Computed values

| crystal | system | theory | remark | result |
|---|---|---|---|---|
| gaseous SbH2Me⁺ | doublet, cation of: dihydrido(methyl)antimony | ωB97X-D3(BJ) | - | zero-point energy 1.367 eV; smallest harmonic wavenumber 116 cm^-1; highest ν_harm 3216 cm^-1 |
| non-crystalline Al2O3 with 7.2 surface OH groups per square nanometer | reaction O-H* + MoO2Cl2 → O-MoO2Cl* + HCl at a full inhibitor layer of HCOOH (bound by HCOOH + OH* → CHO2* + H2O; 4.5 per nm²), 1.11 nm² of surface per supercell | r2SCAN+rVV10 | an unconfirmed saddle; one patch of a glass that a learned potential made; the slab has a lower form | r‡(H–Cl) for the reacting atoms 1.39 Å; r‡(Mo–O) for the reacting atoms 2.01 Å; r‡(O–H) for the reacting atoms 1.51 Å; r‡(Mo–Cl) for the reacting atoms 2.77 Å |
| monoclinic Ga2O3 | Ga-site Sr, Wyckoff letter i, multiplicity 4, first shell of 6 O, mean neighbour distance 2.00 Å, atoms exchanged with the pure elements | rev-vdW-DF2 with HSE06 band edges | not converged with the cell's size; not checked against measurements | formation energy (EF = Eg/2) 0.99 eV; favoured charge state with the Fermi energy at the middle of the band gap -1 e |
| wurtzite GaN with B on 4.17% of the cation sites | stress-free, one quasi-random Ga46B2N48 cell, single domain | r2SCAN+rVV10 | this method missed its lab check | d33 2.4 pm/V; d31 -1.3 pm/V; d15 -2.8 pm/V; thin-film piezoelectric coefficient d33,f along c, substrate-clamped 1.78 pm/V |